Calculated properties

InGaZnO4 (P2/m), defect pair of antisite zinc on the gallium sublattice and hydrogen in an interstitial position, Ga and Zn ordered in rows, charge +1, spin 1/2, about C1 symmetry, nucleus: In with 6 O at 2.15 to 2.24 Å, 4.66 Å from the atom with the most spin; HSE (remark: the isotropic part lacks core polarization); smallest-magnitude principal value of the ¹¹⁵In hyperfine tensor -22.8 MHz; indium-115 hyperfine tensor eigenvalue with the second-largest absolute value -24.2 MHz; largest-magnitude principal value of the ¹¹⁵In hyperfine tensor -24.3 MHz